Calculated properties

Crystal & Symmetry & Case & Functional & Remark & Result \\
\hline
Sc2Al & P63/mmc & antisite disorder, long-range order parameter 0.76, where 1 is ordered and 0 random & GGA-PBEsol & - & typical Al–Al nearest-neighbor distance 3.20 Å; typical nearest-neighbor distance from Al to Sc 2.82 Å; typical Sc–Sc nearest-neighbor distance 3.04 Å \\
cubic CoAl & #221 & Al lattice sites left vacant at random, 12% of Al sites or 6.1 defects per 100 total sites, initial magnetic moments parallel & GGA-PBEsol & not fully relaxed & typical Al–Al nearest-neighbor distance 2.76 Å; typical nearest-neighbor distance from Al to Co 2.40 Å; typical Co–Co nearest-neighbor distance 2.74 Å \\
amorphous Ru$_{36}$Al$_{24}$C$_{40}$ (a-Ru$_{36}$Al$_{24}$C$_{40}$) & - & amorphized by a melt-quench cycle & GGA-PBEsol & some light atoms bonded to each other; not fully relaxed; a learned potential made the glass & typical nearest-neighbour Al–Al separation 2.81 Å; typical nearest-neighbour distance from Al to Ru 2.50 Å; typical nearest-neighbour distance from Al to C 2.10 Å; typical nearest-neighbour Ru–Ru separation 2.72 Å; typical nearest-neighbour distance from Ru to C 1.97 Å; typical nearest-neighbour C–C separation 1.41 Å \\
cubic NiAl & #221 & Mg randomly substituted for Al, 25.0 defects per 100 lattice sites, i.e. 50% of the Al sublattice & GGA-PBEsol & - & typical Al–Al nearest-neighbor distance 2.91 Å; typical nearest-neighbor distance from Al to Mg 2.91 Å; typical nearest-neighbor distance from Al to Ni 2.45 Å; typical Mg–Mg nearest-neighbor distance 2.89 Å; typical nearest-neighbor distance from Mg to Ni 2.54 Å; typical Ni–Ni nearest-neighbor distance 2.77 Å \\
cubic RuAl & #221 & Ge randomly substituted for Al, 25.0 defects per 100 lattice sites, i.e. 50% of the Al sublattice & GGA-PBEsol & - & typical Al–Al nearest-neighbor distance 2.92 Å; typical nearest-neighbor distance from Al to Ge 2.96 Å; typical nearest-neighbor distance from Al to Ru 2.56 Å; typical Ge–Ge nearest-neighbor distance 3.01 Å; typical nearest-neighbor distance from Ge to Ru 2.53 Å; typical Ru–Ru nearest-neighbor distance 2.93 Å \\